Computed values

Formula; Symmetry; Method; Remark; Formation enthalpy [eV per atom]
CaIrPtSi2; P4/nmm; r²SCAN+SOC; -; -1.02
tetragonal Pu2Rh2In; P4/mbm; DFT-PBEsol; -; -0.59
tetragonal Nb5Se4; I4/m; r²SCAN+SOC; doubtful: it includes the strain energy of another functional's geometry; -0.80
YCu3Ga2; P63/mmc; DFT-r2SCAN; -; -0.37